Crystal & Case & Method & Remark & Result \\
\hline
a-SiO$_2$ with 4.1 F atoms/nm² & etch step (*O)2SiF2 + HCl(g) → (*O)SiClF2 + *OH (HCl breaking the Si-O back bond; once the site has reacted with 1 HF), reacting Si: initial d(Si-F) = 1.56, 1.57 Å, d(Si-O) = 1.60, 1.60 Å, 1.60 Å bond broken, 1.45 nm² supercell & transition-state theory on RPBE//r2SCAN+rVV10 & r2SCAN+rVV10 missed its lab check on barriers; one patch of a glass that a learned potential made; one site of one small amorphous model; the surface is metastable, as it has a lower form & log10 of the rate of passage through the TS in s⁻¹ per free site from the gas-phase reactant at 1 Torr and 25 °C -26.0; log10 of the rate of passage through the TS in s⁻¹ per free site from the gas-phase reactant at 1 Torr and 250 °C -14.0; log10 of the rate of passage through the TS in s⁻¹ per free site from the gas-phase reactant at 1 Torr and 600 °C -7.5 \\
amorphous HfO$_2$ with a surface OH density of 6.7 nm⁻² & C atom (in C4H10AlO; bonded to H, O and 2 C) of the adsorbed product of the step O-H* + AlMe2(OiPr) → O-AlMe(OiPr)* + CH4, surface concentration Γ = 0.84 nm⁻² & PBEsol ΔSCF on r2SCAN+rVV10 geometries & its lab check passed, but had no case like this; one small patch, and a learned potential made the glass; the product may have lower forms & C 1s core ionization energy (relative to the vacuum level of the surface with no adsorbate, calibrated using one experimental peak) 291.07 eV \\